First-principles data

formula & system & theory & remark & N 1s binding energy (referenced to the vacuum level of the adsorbate-free surface, calibrated to one measured line) [eV] & N 1s relative binding energy (substrate line set to zero) [eV] & initial-state component of the N 1s binding energy shift with respect to the substrate line [eV] & screening component of the substrate-referenced nitrogen 1s binding-energy shift [eV] \\
\hline
clean β-Si₃N₄(101̄0) slab & surface N atom (bonded to 3 Si; 2.0 Å below the adsorbate-free surface's top heavy atom) beside reacted acetylacetone (enol) (split into C5H7O2 (on Si) and H (on N)), coverage 0.76 per nm² & r2SCAN ΔSCF on r2SCAN+rVV10 geometries & its lab check passed, but had no case like this; other products may be lower & 403.11 & -0.40 & -0.40 & 0.00 \\